First-principles data

We ran PBEsol on r2SCAN+rVV10 geometries on a free-standing (-111) film of 6 cation layers cut from monoclinic (P21/c) ZrO2 (bare, doped with 2 Sm for Zr and 1 O vacancy per 44 Å² cell, dopants in the second cation layer) (remark: the same calculation in r2SCAN+rVV10 missed its lab check; includes a move of the O vacancy to the surface) and found that its segregation energy relative to the film midplane, with E_seg < 0 meaning segregation is favourable is -0.506 eV per Sm.